Calculated properties

DFT (PBEsol) predicts that Gd2Ni2Si5Ge [Amm2, no. 38] has a longitudinal sound velocity vl (polycrystalline) of 5.526 km/s, a polycrystalline shear wave velocity of 3.098 km/s and a Debye temperature ΘD from the average sound velocity of 408.2 K. MACE-MPA-0 (machine-learned potential) predicts that TaAuZn2 [Fm-3m] has a longitudinal sound velocity vl (polycrystalline) of 3.691 km/s, a polycrystalline shear wave velocity of 1.690 km/s and a Debye temperature ΘD from the average sound velocity of 225.8 K. DFT (PBEsol) gives In2GaAlSb2AsP [Cm] a longitudinal sound velocity vl (polycrystalline) of 4.354 km/s, a polycrystalline shear wave velocity of 2.423 km/s and a Debye temperature ΘD from the average sound velocity of 265.8 K. PET-OMAD-S (machine-learned potential) gives VSi [P2_13, no. 198] a longitudinal sound velocity vl (polycrystalline) of 7.254 km/s, a polycrystalline shear wave velocity of 3.622 km/s and a Debye temperature ΘD from the average sound velocity of 515.1 K. DFT (PBEsol) predicts that CrSnS2 [R-3m] (remark: not the ground state) has a longitudinal sound velocity vl (polycrystalline) of 4.496 km/s, a polycrystalline shear wave velocity of 2.096 km/s and a Debye temperature ΘD from the average sound velocity of 258.1 K. PET-MAD-S 1.6+D3(BJ) (machine-learned potential) gives Cs2SrHgCl6 [Fm-3m] a longitudinal sound velocity vl (polycrystalline) of 3.226 km/s, a polycrystalline shear wave velocity of 1.585 km/s and a Debye temperature ΘD from the average sound velocity of 165.9 K. HSE06 hybrid DFT gives K4PdPtS4 [Cm, no. 8] a longitudinal sound velocity vl (polycrystalline) of 3.829 km/s, a polycrystalline shear wave velocity of 1.978 km/s and a Debye temperature ΘD from the average sound velocity of 225.2 K. PET-OMAD-S (machine-learned potential) predicts that IrRhHgGa [F-43m, no. 216] has a longitudinal sound velocity vl (polycrystalline) of 3.995 km/s, a polycrystalline shear wave velocity of 1.540 km/s and a Debye temperature ΘD from the average sound velocity of 210.1 K. PET-OMAD-S (machine-learned potential) gives Si7C5 [P31m] a longitudinal sound velocity vl (polycrystalline) of 11.14 km/s, a polycrystalline shear wave velocity of 6.989 km/s and a Debye temperature ΘD from the average sound velocity of 1011 K. DFT (PBEsol) predicts that Cd3Sc3As3Se2S [Cm, no. 8] (remark: doubtful: it relaxed to a cell whose proportions differ from the given one's by over 8%) has a longitudinal sound velocity vl (polycrystalline) of 3.918 km/s, a polycrystalline shear wave velocity of 1.501 km/s and a Debye temperature ΘD from the average sound velocity of 168.4 K. DFT (PBEsol) gives Zr3HfTi2Ge2Si [Amm2, no. 38] a longitudinal sound velocity vl (polycrystalline) of 5.846 km/s, a polycrystalline shear wave velocity of 3.370 km/s and a Debye temperature ΘD from the average sound velocity of 424.6 K. DFT (PBEsol) gives CaNi2PtAl2 [Cmmm, no. 65] a longitudinal sound velocity vl (polycrystalline) of 5.595 km/s, a polycrystalline shear wave velocity of 3.222 km/s and a Debye temperature ΘD from the average sound velocity of 427.3 K. MACE-MPA-0 (machine-learned potential) gives Al3GaAs2Sb2 [C2, no. 5] a longitudinal sound velocity vl (polycrystalline) of 4.767 km/s, a polycrystalline shear wave velocity of 2.604 km/s and a Debye temperature ΘD from the average sound velocity of 290.4 K. PET-OMAD-S (machine-learned potential) predicts that ScWV4 [F-43m, no. 216] has a longitudinal sound velocity vl (polycrystalline) of 5.014 km/s, a polycrystalline shear wave velocity of 1.946 km/s and a Debye temperature ΘD from the average sound velocity of 269.2 K. r2SCAN meta-GGA predicts that MgZnCd3Te5 [P1, no. 1] has a longitudinal sound velocity vl (polycrystalline) of 3.430 km/s, a polycrystalline shear wave velocity of 1.720 km/s and a Debye temperature ΘD from the average sound velocity of 178.1 K. HSE06 hybrid DFT gives TaNbNi [Ima2, no. 46] a longitudinal sound velocity vl (polycrystalline) of 5.231 km/s, a polycrystalline shear wave velocity of 2.571 km/s and a Debye temperature ΘD from the average sound velocity of 345.2 K.